Simulation summary

1. cleavage of the In–O bond by HBr in water for the In(OH)$_2$(H$_2$O)-OIn(OH)$_2$(H$_2$O) cluster model of In$_2$O$_3$, 3 further explicit waters, etchant at 1 mol/L, its parts already together, a path on which the metal first binds the new group: ωB97M-V/C-PCM//B3LYP-D4 (remark: this method missed its lab check; a structure keeps a stray imaginary mode; includes the metal's uptake of water; the metal may hold too few waters; forms with a further bridge, which can be much lower, were left out) free energy at 25 °C of the intermediate with the bond unbroken and a new non-aqua ligand on the metal centre, relative to the isolated reactants -152.8 kJ mol⁻¹